| compound | symmetry | case | functional | remark | lowest stable charge [e] |
|---|---|---|---|---|---|
| β-Ga2O3 | C2/m, no. 12 | Ge(Ga)-C(O) associate | HSE06 | shallow levels aren't counted | -1 |
| monoclinic ZrO2 | P21/c, no. 14 | point defect C(O) | HSE06 | shallow levels aren't counted | -2 |
| hexagonal GeO2 | - | H(i)-Y(Ge) associate | HSE06 | shallow levels aren't counted | 0 |
| GaN | - | Ga(i)-B(Ga) associate | HSE06 | the host may rearrange around B_Ga–Ga_i(-1); shallow levels aren't counted | -1 |